Calculated properties

Er2AlTe (Cmcm), temperature: 300 by r²SCAN => relative weight of four-phonon processes in the scattering of heat-conducting phonons at 300 K (r2SCAN Boltzmann transport) 9.3 %, r2SCAN BTE mean free path Λ_50 at 50% thermal conductivity accumulation at 300 K 38.2 nm